First-principles data

| Crystal | Case | Theory | Remark | Nearest-neighbor distance from the molecule's H to inhibitor O [angstrom] | Precursor Ru height relative to the top of the undisturbed layer (highest heavy atom) [angstrom] | net molecular charge in the adsorbed state (Bader partitioning) [e] |
|---|---|---|---|---|---|---|
| amorphous SiO2 with 4.1 OH per nm² | (1,3-cyclohexadiene)(p-cymene)ruthenium adsorbed on a full inhibitor layer of acetic acid (bound by AcOH + OH* → C2H3O2* + H2O; 3.4 per nm²), 1.45 nm² cell | r2SCAN+rVV10 | one patch of a glass that a learned potential made; the slab has a lower form | 2.40 | 0.7 | 0.02 |
| a-Si3N4 with 4.3 NH2/nm² and 4.3 NH/nm² | dicarbonyl(cyclopentadienyl)(ethyl)ruthenium adsorbed on a full inhibitor layer of acetylacetone (enol) (bound by Hacac + NH2* → C5H7O2* + NH3; 3.4 per nm²), less one molecule per cell,, 1.16 nm² of surface per supercell | r2SCAN+rVV10 | one patch of a glass that a learned potential made; the slab has a lower form | 2.30 | 0.5 | -0.01 |